crystal & symmetry & functional & result \\
\hline
GaInCaO₄ & Cmcm, orthorhombic & r2SCAN & In NQCC (absolute value) 258 MHz; highest nuclear quadrupole resonance frequency of indium 41.6 MHz; Vzz at the Ga nucleus 4.73 ×10²¹ V/m²; Ga-site field-gradient asymmetry parameter 0.16; Ga NQCC (absolute value) 19.6 MHz; highest nuclear quadrupole resonance frequency of gallium 9.82 MHz \\
MnSb₂H₄F₁₆ & P1̄, triclinic & r2SCAN+U+rVV10 shifted to the HSE06 gap & refractive index at 589 nm in a direction 13° from the b axis 1.43; index of refraction at 589 nm along a principal axis tilted 21° from a 1.45; refractive index at 14° from [001] at a wavelength of 589 nm 1.47 \\
C6H11N2O4P & C2221 & r2SCAN+rVV10 shifted to the HSE06 gap & refractive index extrapolated to infinite wavelength 1.60; electronic contribution to the dielectric constant 2.56; n at 589 nm 1.62; Δn(λ → ∞) 0.103; 589 nm birefringence 0.108; V-number 63 \\
lutetium niobate & C2/m, monoclinic & r2SCAN & per-atom electron population of the occupied Lu(5d) states 1.1; barycentre of the filled part of the Lu 5d band referenced to the valence band edge Ev -2.59 eV; per-atom electron population of the occupied Lu(4f) states 14; barycentre of the filled part of the Lu 4f band referenced to the valence band edge Ev -1.29 eV; per-atom electron population of the occupied Nb(4d) states 2.5; barycentre of the filled part of the Nb 4d band referenced to the valence band edge Ev -3.30 eV \\
InCu₂Dy₂ & P4/mbm, tetragonal & r2SCAN & closest Cu–Cu contact distance 2.53 Å; minimum Dy–Cu interatomic distance 2.87 Å; minimum Cu–In interatomic distance 2.99 Å \\
GdY3Fe4O12 & Pm & HSE06 & theoretical band-gap energy 3.65 eV \\
FeMnN₂ & I4̄2d, tetragonal & r2SCAN & Mn 3d PDOS at EF (states/eV/Mn atom) 0.50; Fe 3d PDOS at EF (states/eV/Fe atom) 0.53; N 2p PDOS at EF (states/eV/N atom) 0.13 \\
CoAg₂TlF₈ & P2/m, monoclinic & r2SCAN+U & minimum Co–F interatomic distance 1.83 Å; minimum Tl–F interatomic distance 2.10 Å; minimum Ag–F interatomic distance 2.40 Å \\
YWMnSi2 & I-4m2 & r2SCAN & mean net atomic charge of Y from Bader analysis 1.70 e; mean net atomic charge of W from Bader analysis -0.07 e; mean net atomic charge of Mn from Bader analysis 0.31 e; mean net atomic charge of Si from Bader analysis -0.97 e \\
ZnNi₃CaC & P6/mmm, hexagonal & r2SCAN & G-modulus 62.8 GPa; E-modulus 163 GPa; Poisson ratio (ν) 0.30; crystal density 6.46 g cm⁻³; hydrostatic bulk modulus 136 GPa; AU 0.44 \\
AlFeCuO₄ & P2₁, monoclinic & HSE06 & max. abs. magnetic moment per Fe atom (within atomic spheres) 3.83 μB; max. abs. magnetic moment per Cu atom (within atomic spheres) 0.75 μB; max. abs. magnetic moment per O atom (within atomic spheres) 0.21 μB \\
Sc4CoCu2Zn & R-3m & r2SCAN & spectral reflectance R(λ) at 450 nm 38 %; spectral reflectance R(λ) at 550 nm 42 %; spectral reflectance R(λ) at 633 nm 44 %; spectral reflectance R(λ) at 650 nm 45 % \\
SnPd₂Y₂ & Cmmm, orthorhombic & r2SCAN & per-atom electron population of the occupied Y(4d) states 1.9; Y 4d-band center vs. EF (occupied states) -2.47 eV; per-atom electron population of the occupied Pd(4d) states 9.3; Pd 4d-band center vs. EF (occupied states) -3.40 eV; per-atom electron population of the occupied Sn(5s) states 1.4; Sn 5s-band center vs. EF (occupied states) -7.57 eV \\
Ga₂AuBa₆N & P2₁/c, monoclinic & r2SCAN & D(EF) 0.40 per eV per atom \\
La2YGa4 & Immm & r2SCAN & elastic stiffness C44 28.8 GPa; elastic stiffness C55 32.1 GPa; elastic stiffness C66 39.3 GPa \\
trigonal antimony triiodide & - & r2SCAN+rVV10 & me* (DOS) 3.8 m0; electron effective density of states (Nc) at room temperature 1.9e+20 cm⁻³; energy difference between the first and second conduction bands 0.01 eV; hole mass 2.2 m0; m*_DOS,h 5.5 m0; Nv at room temperature 3.3e+20 cm⁻³ \\
alpha-NaFeO2-type HfSrN₂ & - & r2SCAN + SOC & valence-band spin splitting 0.00 meV; linear-in-k valence-band spin-splitting parameter 0.00 eV Å; conduction-band spin splitting Δc 0.00 meV; CB spin-splitting coefficient α 0.00 eV Å \\
ReSr₂LiN₄ & P2₁/m, monoclinic & r2SCAN & compression modulus 83 GPa \\
Pd₅Ba₆O₁₅ & C2, monoclinic & r2SCAN & minimum Pd–O interatomic distance 1.95 Å; minimum Ba–O interatomic distance 2.54 Å \\
Au₄Cu₂Ni & I4/mmm, tetragonal & r2SCAN & minimum Cu–Au interatomic distance 2.65 Å; minimum Ni–Au interatomic distance 2.65 Å \\
BaSrYNbO6 & P222 & r2SCAN & per-atom electron population of the occupied O(2p) states 5.1; barycentre of the filled part of the O 2p band referenced to the valence band edge Ev -1.66 eV \\
Tl2PmTbSe4 & P2/m & r2SCAN+rVV10 & hole effective mass perpendicular to the ab plane 0.17 m0; hole effective mass along b 0.41 m0; effective mass of holes in the a direction 0.41 m0 \\
NaIrIO6 & P312 & r2SCAN & ΔHf -0.79 eV atom⁻¹ \\
BiAg₃Te₃ & R3̄, rhombohedral & r2SCAN+rVV10 & Vzz at the Ag nucleus -5.40 ×10²¹ V/m²; Ag-site field-gradient asymmetry parameter 0.87; Vzz at the Bi nucleus 4.24 ×10²¹ V/m²; Bi-site field-gradient asymmetry parameter 0.00; Bi NQCC (absolute value) 43.3 MHz; highest nuclear quadrupole resonance frequency of bismuth 7.22 MHz \\